Calculated properties

Formula; Space group; Theory; Result
Cs2AgCd; #160; DFT (r2SCAN); "crystallographic density Dx 3.62 g/cm³; decomposition energy (negative if stable) 27 meV per atom; cohesive energy Ec 1.34 eV/atom; DOS at the Fermi level 0.69 per eV per atom"
Ti3Zn2Al2; #139; DFT (r2SCAN); average volume per atom 15.6 Å³/atom
CuGaSeS; I212121; strained cells' levels (r²SCAN, without spin-orbit coupling); electron deformation potential 6.9 eV
Sr3As4; #43; AMSET without the carriers' screening of phonons (r²SCAN's bands fitted to HSE06's, with spin-orbit coupling); "AMSET hole drift mobility at T = 900 K 2 cm2/V·s; peak thermoelectric power factor (PF) for holes calculated with AMSET at 900 K 6.8 μW/(cm K²); S (AMSET, p = 10¹⁹ cm⁻³, T = 900 K) 539 uV/K; peak p-type ZT at 900 K with an assumed lattice thermal conductivity 0.50; second-best-axis μp at 900 K computed with AMSET 3 cm2/V·s; Fröhlich scattering rate for holes in the pristine material at 900 K 345.0 per ps"
A15 Nb3Bi; -; r²SCAN+rVV10; "energy width of the hyperbolic regime 0.00 eV; CIE 1976 a,b chroma 3; L* value 81; a* -2; CIELAB b* 3; lowest principal plasma energy 2.23 eV"
Ta5Rh; #12; r²SCAN+rVV10; incompressibility 228 GPa
PrAsSe; #129; r²SCAN+rVV10; ΔHf -1.68 eV/atom
Ca3IrSi3; #63; r²SCAN, from the optical spectrum; plasma frequency of the conduction electrons 2.93 eV